Simulation summary

## zinc-blende InP, Nb_In center, with the pure elements as reservoirs
rev-vdW-DF2 with HSE06 band edges results
remark: not checked against measurements
defect formation enthalpy with the Fermi energy at midgap: 1.05 eV
preferred defect charge q with the electron chemical potential at mid-gap: 1 e

## the gas-phase dissociative electron attachment e⁻ + HfCpBr3 → HfCpBr2 + Br⁻
B2GP-PLYP-D3(BJ)//ωB97X-D3(BJ) results
remark: not checked against measurements
thermochemical onset at 0 K: 1.24 eV

## mono-F-terminated Si(100)-(2×1) (one F bonded to each dimer atom), etch step (*O)2(*SiF)SiF + F(g) → (*O)(*SiF)SiF2 + *O• (F• breaking the Si-O back bond, from the Si side; O inserted in two of its back bonds), 1.18 nm² cell
HSE06-D3(BJ)//r2SCAN+rVV10 with a ωB97M-V cluster correction results
remark: not checked against measurements; other bonds change too
energy change from the separated reactants to the product: -4.31 eV

## aqueous cleavage of the Sc-N bond of Sc(OH)2(H2O)-NHSc(OH)2(H2O) (a cluster model of ScN) by H2O2 (keeping its O-O bond), 3 further explicit waters, etchant at 1 mol/L, a path on which the metal first binds the new group
PBE0-D3(BJ)/SMD//B3LYP-D4 results
remark: this method missed its lab check; the change with temperature is unreliable; the metal has fewer neighbors than in many solids, so may react far more easily than its film; the metal may hold too few waters; ωB97M-V's barriers on metals are below measured ones; forms with a further bridge, which can be much lower, were left out
log₁₀(k_TST/s⁻¹) per bond (80 °C, [etchant] = 1 M): 4.2

## decomposition of surface-bound Al(CH3)2BrCl to surface-bound Al(CH3)BrCl and CH3 on aluminum-terminated Al3Ti(110)
harmonic transition-state theory on optB88-vdW//rev-vdW-DF2 results
remark: the same calculation in rev-vdW-DF2 missed its lab check on barriers
log10 of the forward rate constant in s⁻¹ at 200 °C: 1.3
log10 of the forward rate constant in s⁻¹ at 300 °C: 3.1
log10 of the forward rate constant in s⁻¹ at 400 °C: 4.4
log10 of the site-normalized backward rate constant in s⁻¹ at unit coverages, 300 °C: 0.5

## the gas-phase dissociative electron attachment e⁻ + Ir(O)H → IrH + O⁻
ωB97M-V//ωB97X-D3(BJ) results
remark: not checked against measurements
thermochemical onset at 0 K: 3.01 eV

## Al-substituting Ta at the [001] symmetric tilt Σ5 (310) grain boundary in CsCl-type RuAl, substituting for Al 2.6 Å from the boundary plane, one solute atom per 0.84 nm²
r2SCAN results
remark: not checked against measurements
E_seg relative to a substitutional site in bulk RuAl (negative if bound): 0.45 eV

## Hf–O bond cleavage in Hf(OH)3-OHf(OH)3 (a cluster model of HfO2) by OH⁻ in aqueous solution, no further explicit waters, etchant at 1 mol/L, hydrolysis
ωB97M-V/SMD//B3LYP-D4 results
remark: this method missed its lab check; the metal has fewer neighbors than in many solids, so may react far more easily than its film; the metal may hold too few waters; with so few waters the separated reactants lie too high, so the etchant seems too reactive; ωB97M-V's barriers on metals are below measured ones; forms with a further bridge, which can be much lower, were left out
contribution of the gas-phase electronic energy to Δ‡G at T = 25 °C: 112.9 kJ/mol
continuum solvation contribution to the Gibbs energy of activation at 25 °C: -25.7 kJ/mol
zero-point energy contribution to the Gibbs free energy of activation at 25 °C: 5.2 kJ/mol
thermal enthalpy term in the activation free energy at 25 °C: -6.0 kJ/mol
entropic contribution (−TΔS‡) to the Gibbs free energy of activation at 25 °C: 13.3 kJ/mol

## β-Si3N4(0001), surface coverage 6.0 NH2 nm⁻² and 6.0 NH nm⁻², reaction N-H* + Si2H6 → N-SiH3* + SiH4 (first ligand exchange), 1.50 nm² cell
transition-state theory on HSE06-D3(BJ)//r2SCAN+rVV10 results
remark: r2SCAN+rVV10 missed its lab check on barriers
base-10 logarithm of the per-site rate (s⁻¹, per free site) of barrier crossing from the gas at 1 Torr and 100 °C: -8.8
base-10 logarithm of the per-site rate (s⁻¹, per free site) of barrier crossing from the gas at 1 Torr and 200 °C: -6.6
base-10 logarithm of the per-site rate (s⁻¹, per free site) of barrier crossing from the gas at 1 Torr and 300 °C: -5.1
base-10 logarithm of the per-site rate (s⁻¹, per free site) of barrier crossing from the gas at 1 Torr and 400 °C: -4.0
log10[k(100 °C)/s⁻¹], starting from the adsorbed state: -3.1
log10[k(200 °C)/s⁻¹], starting from the adsorbed state: 0.2

## amorphous In-Ga-Zn oxide (In:Ga:Zn = 1:1:2), Zn atom (bonded to 4 O; 2.46 Å from the defect) at an O vacancy holding one H (charge +1; as H on metal; the missing O was bonded to 2 In and 2 Zn; nearest metals Zn at 1.8 Å, In at 2.1 Å, In at 2.3 Å, Zn at 2.5 Å and In at 3.1 Å)
r2SCAN results
remark: such values missed their lab check; a learned potential made the glass
C_Q(⁶⁷Zn): 28.0 MHz
EFG tensor asymmetry: 0.89

## gaseous ScMe, name: methylscandium
CCSD(T)//ωB97X-D3(BJ) results
remark: not checked against measurements
adiabatic ionization energy (AIE): 6.45 eV
electron affinity (vertical): 0.42 eV
EA (adiabatic): 0.55 eV
vertical photodetachment energy of the anion: 0.69 eV

## reaction 7/6 [Al(N(CH3)2)3]2(g) + TiCl4(g) → TiAl(s) + 4/3 AlCl3(g) + 7/2 HN(CH3)2(g) + 7/2 CH3NCH2(g)
rev-vdW-DF2 results
remark: this method missed its lab check, putting depositions too far uphill
electronic reaction energy ΔEr: 8.07 eV
ΔrG at 200 °C, pi = 1 bar for every gas: 2.62 eV
ΔrG at 300 °C, pi = 1 bar for every gas: 1.58 eV
ΔrG at 400 °C, pi = 1 bar for every gas: 0.55 eV